First-principles data

O vacancy near the interface of orthorhombic HfO$_2$(100) on amorphous SiO$_2$, 5.0 Å into the amorphous SiO2 from interface 1, total charge 0, reaction: Si-Si + a free H atom → Si• + H-Si, or a bridge of H
functional: HISS
remark: one path at one site in one model; an end point may not be fully relaxed; may include a change elsewhere in the stack; the path dips below its end; not checked against measurements
E$_{fin}$ relative to the isolated neutral site and a free H atom: -1.24 eV

amorphous In-Ga mixed oxide with a molar In-to-Ga ratio of 2:1, O atom (bonded to 2 In and 1 Ga at 1.85 to 2.12 Å), quenched sample no. 4, free of defects
functional: r²SCAN
remark: such values missed their lab check; a learned potential made the glass
nuclear quadrupole coupling constant C_Q of ¹⁷O: 5.58 MHz
quadrupolar asymmetry: 0.74

OH-terminated α-cristobalite SiO$_2$(101) with 4.9 single Si-OH groups per nm², band of the Si-O stretch of OH bonded to Si (the lower in wavenumber of 2 such; one mode per cell) at the reacting site after the step O-SiMe3* + SiH(NMe2)3 → O-SiH(NMe2)2* + SiMe3(NMe2) (earlier: SiMe3(NMe2) binds at O-H and loses NMe2 as HNMe2), slab model with a cell area of 1.6 nm²
functional: PBEsol
remark: the product may have lower forms
average length of the stretching bonds: 1.640 Å

aqueous cleavage of the Si-O bond of Si(OH)$_3$-OCH$_3$ (a cluster model of deposited SiO$_2$) by H$_3$PO$_4$, 3 additional explicit water molecules, 1 M etchant, associative mechanism
functional: ωB97M-V/SMD//B3LYP-D4
remark: this method missed its lab check
free energy of the pre-reaction complex with respect to the isolated reactants at 25 °C: 8.7 kJ/mol
Gibbs energy change from the separated reactants to the first intermediate (adduct) at 25 °C: 51.7 kJ/mol
relative Gibbs energy of TS2 (hydrogen transfer, 25 °C, separated reactants as zero): 66.8 kJ/mol
Gibbs free energy of the second intermediate (adduct) relative to the separated reactants at 25 °C: 48.2 kJ/mol
Gibbs free energy of the product complex relative to the separated reactants at 25 °C: 10.8 kJ/mol

β-Si$_3$N$_4$(0001), surface coverage 6.0 NH$_2$ nm⁻² and 6.0 NH nm⁻², reaction N-H* + VOCl3 → N-VOCl2* + HCl (first ligand exchange), 1.50 nm² simulation cell
functional: transition-state theory on r2SCAN+rVV10
remark: this method missed its lab check on barriers; the products lie above the transition state
lg(k/s⁻¹), adsorbed state → TS, at 100 °C: 7.9
lg(k/s⁻¹), adsorbed state → TS, at 200 °C: 8.9
lg(k/s⁻¹), adsorbed state → TS, at 300 °C: 9.5
lg(k/s⁻¹), adsorbed state → TS, at 400 °C: 10.0

*AlCl3 → *AlCl2 + *Cl over Co(0001)
functional: harmonic transition-state theory on optB88-vdW//rev-vdW-DF2
remark: the same calculation in rev-vdW-DF2 missed its lab check on barriers; it probably has a faster way to split; an earlier saddle may be higher; a reactant or product has no intact minimum
log10 of the site-normalized backward rate constant in s⁻¹ at unit coverages, 300 °C: 11.0

a free-standing (011) film of 8 cation layers cut from polar orthorhombic (Pca21) Hf0.5Zr0.5O2, polar axis c, Hf and Zr in alternate planes, with 1 HCl taken up on each face per 37 Å² cell
functional: one-shot HSE06 on r2SCAN+rVV10 orbitals and geometries
remark: not checked against measurements; the bare film is only metastable; it may have no barrier to the lower form; sensitive to the arrangement of H; only metastable
ionization energy shift with respect to the bare film (referenced to the bulk band edge, average of both faces): 2.05 eV

amorphous In-Zn mixed oxide with a molar In-to-Zn ratio of 5:1, O atom (bonded to 3 In and 1 Zn at 1.98 to 2.23 Å), quenched sample no. 4, free of defects
functional: HSE06 on r2SCAN geometries
remark: such values missed their lab check; a learned potential made the glass
nuclear quadrupole coupling constant C_Q of ¹⁷O: -2.31 MHz

SiH$_3$(ads) on Si-terminated t-MoSi$_2$(112) (I precoverage = 6.5 nm⁻²), periodic surface cell of 1.24 square nanometres
functional: RPBE//rev-vdW-DF2
remark: the same calculation in rev-vdW-DF2 missed its lab check on clean surfaces; the surface itself rearranges; the layer has a lower arrangement that the search missed
ΔE$_{form}$ (ref. SiH$_4$(g) and H$_2$(g)): 0.92 eV
ΔΔE_ads vs. clean surface (positive = weaker binding): 1.44 eV

iron-doped wurtzite AlN (8.33% of cation sites), zero external stress, random alloy modelled by one Al$_{44}$Fe$_4$N$_{48}$ SQS, no domain walls
functional: r2SCAN+rVV10
remark: this method missed its lab check
piezoelectric strain coefficient d$_{33}$: 5.2 pm/V
piezoelectric strain coefficient d$_{31}$: -2.2 pm/V
piezoelectric strain coefficient d$_{15}$: -2.5 pm/V
d$_{33,f}$ with in-plane substrate clamping, along c: 3.90 pm/V

monoclinic HfO$_2$ in No. 14, Ta$_\text{Hf}$–Ca$_\text{Hf}$ center, ground-state configuration in each charge state
functional: DD-r2SCAN
remark: not checked against measurements
V$_{rel}$ (q = -1, E$_F$ = VBM): 4.5 Å^3
charge-state -1 relaxation volume, Fermi level pinned to the conduction band edge: 3.2 Å^3
dE_f/dε_∥ ((001) biaxial strain, tension positive, charge state -1, E$_F$ = E$_{VBM}$): -111 meV/%
strain coefficient of the formation energy for uniaxial stress along [100], tension positive, charge state q = -1, E$_F$ = VBM: -74 meV/%

wurtzite GaN in P63mc, Mn on Ga's site next to S on N's site, in its lowest form at each charge
functional: HSE06
remark: the pair may not be bound; not checked against measurements
(+2/+1) level relative to the valence band maximum: 0.33 eV
pressure coefficient of the (+2/+1) charge transition level with respect to the valence band edge: 7 meV/GPa
pressure coefficient of the energy separation from the (+2/+1) level up to the CBM: 31 meV/GPa

amorphous phase of InGaZnO$_4$ (3 K/ps quench), O atom (neighbours Ga at 1.96 Å (which has 4 O), In at 2.09 Å (5 O), In at 2.17 Å (5 O), Zn at 2.25 Å (5 O); 1.8 Å from the defect) at an O vacancy (charge +2; the missing O was bonded to 2 In and 1 Ga; nearest metals In at 2.0 Å, Ga at 2.1 Å, Ga at 2.5 Å, In at 2.7 Å and Ga at 3.3 Å)
functional: HSE06 on r2SCAN geometries
remark: such values missed their lab check; a learned potential made the glass
nuclear quadrupole coupling constant C_Q of ¹⁷O: -3.00 MHz
quadrupolar asymmetry: 0.34

diamond-cubic Ge, P$_\text{Ge}$–P$_\text{Ge}$ center, at the measured lattice, charge 0, D3d symmetry, local vibrational mode: the 2nd highest of 2, shared by the defect's P and P, 2-fold degenerate
functional: r²SCAN
remark: a nearby empty level may soften the modes too much; the cell may be too small; may depend on the cell's size and k-points
harmonic vibrational wavenumber: 352 cm^-1

Sn diffusion in bulk hcp Ru
functional: PBEsol
remark: the same calculation in r2SCAN missed its lab check
activation energy of diffusion, E$_a$, with any defect formation energy included: 5.06 eV

substitutional carbon (C_O) near the interface in an amorphous Al$_2$O$_3$-on-InGaZn$_4$O$_7$ stack, both layers amorphous, 6.6 Å deep in a-InGaZn$_4$O$_7$, measured from interface 1
functional: r²SCAN
remark: one site in one model; a metastable level in HSE06; the glass itself may hold the carrier; includes a wider rearrangement of the stack; the same calculation in HSE06 missed its lab check
E(+3/+2) − E$_V$, with E$_V$ of amorphous InGaZn$_4$O$_7$: 0.68 eV
E(-1/-2) − E$_V$, with E$_V$ of amorphous InGaZn$_4$O$_7$: 1.20 eV

(111) face of bare aluminum, ordered monolayer of the phosphonic acid C12H11O3P (R-PO(OH)2 → RPO3H* + ½ H2, R = biphenyl-4-yl), molecules packed at 3.63 per nm², 1 to a cell
functional: BEEF-vdW on rev-vdW-DF2 geometries
remark: this kind of calculation missed its lab check; such changes were mostly too negative; a thicker slab binds a little more weakly
ΔWF upon coating: -1.63 eV

AlN(0001) with 0.75 F per top-layer Al atom, surface Al atom (bonded to 3 N; 2.1 Å below the adsorbate-free surface's top heavy atom) beside intact adsorbed pyridine, adsorbed at a surface density of 1.00 × 10¹⁴ per cm²
functional: HSE06 ΔSCF on r2SCAN+rVV10 geometries
remark: its lab check passed, but had no case like this; the slab has an unscreened polarization field; the slab's own field lowers the top's lines by roughly 0.55 eV against the substrate's; a bond of the surface opens
E$_B$(Al 2p3/2) − E$_B$(substrate Al 2p3/2): 0.60 eV

alpha-Al$_2$O$_3$, Ge$_\text{Al}$–C$_\text{O}$ center, defect charge 0, electron spin 1/2, point symmetry ~C1
functional: HSE06
total net spin on aluminum atoms: 0.08 electrons
total net spin on carbon atoms: 0.74 electrons
total net spin on germanium atoms: 0.01 electrons
total net spin on oxygen atoms: 0.17 electrons

Mo(HBr)(NH)Br_ads → Mo(NH)Br_ads + HBr_ads on Mo$_2$N(001) (β phase, Mo/N surface termination)
functional: harmonic transition-state theory on RPBE//rev-vdW-DF2
remark: the program warned about an electronic state
log10 of the rate constant of the forward reaction in s⁻¹ at 200 °C: 4.3
log10 of the rate constant of the forward reaction in s⁻¹ at 300 °C: 5.7
log10 of the rate constant of the forward reaction in s⁻¹ at 400 °C: 6.7

amorphous In-Zn oxide (In:Zn = 1:2), In atom (bonded to 6 O; 2.59 Å from the defect) at interstitial H (charge -1; as a hydroxyl; nearest metals In at 2.5 Å, In at 2.6 Å, In at 2.8 Å, In at 2.9 Å and In at 3.3 Å)
functional: HSE06 on r2SCAN geometries
remark: such values missed their lab check, which had only other elements; a learned potential made the glass; metals trap two of the electrons, and in HSE06 such forms are almost never as stable as charge +1; includes a lasting rearrangement of the glass; the sign means little, as η is near 1
quadrupole coupling constant C_Q of ¹¹⁵In: -165 MHz

polar orthorhombic (Pca21) HfO2 with Al on 6.25% of the cation sites, Gd on 6.25% of the cation sites and compensating vacancies on 3.12% of the O sites, stress-free, one quasi-random Hf28Al2Gd2O62 cell
functional: PBEsol
remark: not checked against measurements; the polar phase is strongly distorted; uncertain, as one strain is very soft
isotropic aggregate bulk modulus, (K$_V$ + K$_R$)/2: 147 GPa
Hill shear modulus, G$_H$: 41 GPa

bare rutile TiO$_2$(110), ordered monolayer of the phosphonic acid C11H25O4P (R-PO(OH)2 → RPO3H* + H*, R = 11-hydroxyundecyl, H* on a surface anion), molecules packed at 3.49 per nm², 2 to a cell
functional: r2SCAN+rVV10 on rev-vdW-DF2 geometries
remark: not checked against measurements; sensitive to the slab's thickness; protons moved, so the layer isn't quite the equation's product
reaction energy per molecule relative to the uncoated surface and gas-phase molecules (negative = favorable): -3.63 eV

freestanding ZnO thin film with (0001) orientation and 7 cation layers derived from the wurtzite structure (P63mc), 2×2 cell, with 2 × (OH⁻ added on the positive face and H⁺ added on the negative face), doped with 2 N for O and 1 O vacancy per 36 Å² cell, dopants in the outermost cation layer at the polarization's positive face
functional: r2SCAN+rVV10
remark: not checked against measurements
mean change on doping in the bond vectors of cation layer 1, counted from the polarization's positive face: 0.77 Å
mean change on doping in the bond vectors of cation layer 2, counted from the polarization's positive face: 0.12 Å
mean change on doping in the bond vectors of cation layer 3, counted from the polarization's positive face: 0.04 Å
mean change on doping in the bond vectors of cation layer 4, counted from the polarization's positive face: 0.01 Å
mean change on doping in the bond vectors of cation layer 5, counted from the polarization's positive face: 0.01 Å
mean change on doping in the bond vectors of cation layer 6, counted from the polarization's positive face: 0.00 Å